Computed values

Within TPSS, ordered HgS₀.₅Te₀.₅ (R3̄m) is found to have a density of states within about 0.2 eV of the Fermi level of 0.503 states/eV per atom and a mean Fermi velocity of 5.799 10⁵ m/s.

Within GGA-PBEsol, ordered AlP₀.₂As₀.₈ (R3m) is found to have a volume of 22.4 Å³/atom.